First-principles data

V-Pd-Ga compound VPd14Ga (P4/mmm), neutral missing Pd atom (site 2 of 5), relative to the pure elements, supercell of 32 atoms
functional: DFT (r2SCAN)
formation energy: 1.1 eV

Ti-V-Mn compound TiV2Mn (Immm), neutral missing Mn atom, relative to the pure elements, supercell of 36 atoms
functional: r²SCAN+rVV10
formation energy: 2.4 eV

Mn-Fe-Al compound Mn2FeAl (F-43m), neutral Mn-on-Fe antisite defect, relative to the pure elements, supercell of 32 atoms
functional: MACE-MPA-0 (machine-learned potential)
formation energy: 0.1 eV

Sr8In2P (P-1), neutral Sr vacancy (6-fold site), 33-atom cell, from the pure elements
functional: DFT (r2SCAN)
remark: doubtful
formation energy: 1.7 eV